Computed values

Task: estimate the r²SCAN result for PtTe5 in P2/m, no. 10.
Answer: shortest Pt–neighbor distance in the first coordination shell 2.720 Å and maximum first-shell Pt–neighbour separation r_max 2.730 Å

Q: What does r2SCAN+D3(BJ) give for Pt2SSe3 in Cm?
A: The shortest Pt–neighbor distance in the first coordination shell is 2.405 Å and the maximum first-shell Pt–neighbour separation r_max is 2.524 Å.